Simulation summary

[r2SCAN] additional F atom in a-WSi2, most stable position in a single cell, silicon neighbors at 1.73, 2.36 and 2.45 Å (remark: a learned potential made the glass): net Bader charge of the fluorine atom = -0.93 e, F partial volume (approx.) = 3.0 Å^3, maximum host-atom displacement d_max (found for silicon) = 0.82 angstrom
[HSE06 on r²SCAN geometries] amorphous indium-zinc oxide (1:1 In:Zn), O atom (bonded to 3 In and 1 Zn; 3.13 Å from the defect) at an O vacancy holding two H (charge 0; as two H on metals; the missing O was bonded to 4 In; nearest metals In at 2.1 Å, In at 2.2 Å, In at 2.2 Å, In at 2.3 Å and Zn at 3.5 Å) (remark: such values missed their lab check; a learned potential made the glass): ¹⁷O NMR quadrupolar coupling parameter C_Q = -4.08 MHz
[ωB97X-D3(BJ)] gaseous BrF3, name: bromine trifluoride: ω_harm (mode 1 of 6, numbered by increasing wavenumber) = 252 1/cm, ω_harm (mode 2 of 6, numbered by increasing wavenumber) = 259 1/cm, ω_harm (mode 3 of 6, numbered by increasing wavenumber) = 375 1/cm, ω_harm (mode 4 of 6, numbered by increasing wavenumber) = 577 1/cm, ω_harm (mode 5 of 6, numbered by increasing wavenumber) = 630 1/cm, ω_harm (mode 6 of 6, numbered by increasing wavenumber) = 719 1/cm
[transition-state theory on CCSD(T)//PBE0-D3(BJ)] the gas-phase reaction PdCp(allyl) + H2 → Pd(allyl)H + CpH (remark: not checked against measurements; the saddle lies below the separated products; oxidative addition wasn't searched): log10 of the pseudo-first-order rate constant in s⁻¹ at 100 Pa of co-reactant and 200 °C = -8.5, log10 of the pseudo-first-order rate constant in s⁻¹ at 100 Pa of co-reactant and 300 °C = -6.3, log10 of the pseudo-first-order rate constant in s⁻¹ at 100 Pa of co-reactant and 400 °C = -4.8
[harmonic transition-state theory on optB88-vdW//rev-vdW-DF2] reaction Mo(N(CH3)2)* → Mo(CH3NCH2)* + H* on Mo(110) (remark: the same calculation in rev-vdW-DF2 missed its lab check on barriers): log10 of the forward rate coefficient in s⁻¹ at 200 °C = 5.8, log10 of the forward rate coefficient in s⁻¹ at 300 °C = 7.0, log10 of the forward rate coefficient in s⁻¹ at 400 °C = 7.9, lg(k_rev/s⁻¹) at 300 °C, site-normalised, unit coverages = 0.7
[ωB97X-D3(BJ)] gas-phase reaction MoO2Cl2 + C6H5OH → MoO2(OC6H5)Cl + HCl, second reactant: a molecular model of a phenolic hydroxyl; surface modeled: an oxidised carbon mask, or a resist: entropy of activation at 298 K and 1 bar (singlet pathway, from separated reactants) = -173.8 J/(mol K), ZPE(TS) − ΣZPE(isolated reactants) for the singlet path = -11.7 kJ mol⁻¹
[r2SCAN] amorphous mixed oxide of indium, gallium and zinc in the atomic proportions 3:1:2, In atom (bonded to 5 O at 2.04 to 2.64 Å), pristine, quenched model 5 (remark: such values missed their lab check, which had only other elements; a learned potential made the glass; the sign means little, as η is near 1): ¹¹⁵In nuclear quadrupole coupling constant (C_Q) = -301 MHz, η (EFG) = 0.97
[scalar-relativistic r²SCAN] an isolated pair of neutral Sr and Nb atoms, lowest electronic state found, head-on collision, by centre-of-mass energy (remark: not checked against measurements): distance of closest approach at 1 eV = 2.129 angstrom, distance of closest approach at 3 eV = 1.959 angstrom, distance of closest approach at 10 eV = 1.707 angstrom, distance of closest approach at 30 eV = 1.454 angstrom, distance of closest approach at 100 eV = 1.165 angstrom, distance of closest approach at 300 eV = 0.909 angstrom